When NiCo₄RhCu₂ (space group P4/mmm, #123) is calculated with r2SCAN, the minimum optical phonon frequency ω_min at the Γ point (imaginary modes negative) is 116.3 cm⁻¹.

When WLuN₃ (space group C2/m, #12) is calculated with MACE-MPA-0 (machine-learned potential) (remark: doubtful: it relaxed to a cell whose proportions differ from the given one's by over 8%), the minimum optical phonon frequency ω_min at the Γ point (imaginary modes negative) is 55.90 cm⁻¹.